First-principles data

- Rb₂MoO₂S₂ in C2/c, point defect Nb_{Mo}, site fraction 1/4: BLYP+U total magnetic moment per cell 1.002 μB, maximum local spin moment 0.284 μB
- Sc₆IrO₁₂ in R3̄, neutral point defect Irᵢ, 38-atom supercell: GGA-PBEsol total magnetic moment per cell 1 μB, maximum local spin moment 0.506 μB
- Na2SiTeO6 in R3, neutral Si-on-Te antisite, 40-atom cell: r2SCAN+D3(BJ) total magnetic moment per cell 2 μB, maximum local spin moment 0.479 μB
- MgZrF6 in Fm-3m, V substituting for Zr, 1 in 4: r²SCAN total magnetic moment per cell 1 μB, maximum local spin moment 0.887 μB
- rock salt SrO, point defect Er_{Sr}, Er doping level: 25%: r²SCAN (remark: doubtful) total magnetic moment per cell 2.78 μB, maximum local spin moment 2.586 μB
- FrHO in Cmc2₁, neutral point defect Oᵢ, 36-atom supercell: r²SCAN total magnetic moment per cell 2 μB, maximum local spin moment 1.055 μB
- Ac₂SnAt₂, point defect As_{Sn} in a sheet, site fraction 1/7: HSE06 (remark: doubtful: the k-mesh, or the interpolation on it, may be too coarse) total magnetic moment per cell 1 μB, maximum local spin moment 0.047 μB
- Ga₃Al₅P₄As₄ in R3m, neutral point defect V_{P} (site 3 of 4), 48-atom supercell: LDA (remark: doubtful) total magnetic moment per cell 0.357 μB, maximum local spin moment 0.031 μB
- AgCu₂PS₄ in Pmn2₁, point defect Pt_{Cu}, site fraction 1/8: mTASK total magnetic moment per cell 1 μB, maximum local spin moment 0.438 μB
- Mg2ZnO3 in P-3m1, Ag substituting for Zn, 1 in 4: r²SCAN total magnetic moment per cell 0.999 μB, maximum local spin moment 0.458 μB
- InSb, point defect Nb_{In}, site fraction 1/16: r²SCAN total magnetic moment per cell 2 μB, maximum local spin moment 1.444 μB
- HfTiGe₂O₈ in Pm, point defect F_{O} (site 7 of 8), site fraction 1/32: GGA-PBEsol (remark: doubtful: the moment doesn't fit the electron count, so bands are partly filled on this k-mesh) total magnetic moment per cell 0.561 μB, maximum local spin moment 0.095 μB
- Heusler MnCo₂Si in Fm3̄m, point defect Ta_{Mn}, site fraction 1/8: GGA-PBEsol total magnetic moment per cell 37.97 μB, maximum local spin moment 3.034 μB
- LaCoN₃ in P1̄, neutral point defect V_{Co}, 30-atom supercell: mBEEF (remark: doubtful: the moment doesn't fit the electron count, so bands are partly filled on this k-mesh) total magnetic moment per cell 4.869 μB, maximum local spin moment 1.277 μB
- MgC2 in P42/mnm, Au substituting for Mg, 6.25% Au: LDA total magnetic moment per cell 0.999 μB, maximum local spin moment 0.394 μB
- Mn2Pd3 in I4/mmm, Pt substituting for Pd (next to 5 Mn and 9 Pd), 16.7% Pt: GGA-PBEsol (remark: not the ground state) total magnetic moment per cell 17.71 μB, maximum local spin moment 3.891 μB